Calculated properties

crystal	symmetry	system	theory	remark	E$_{form}$ [eV]
Hf3PtAl3Ge2	P31m	neutral Hf vacancy, 27-atom cell, from the pure elements	HSE06	doubtful: it includes the strain energy of another functional's geometry	1.40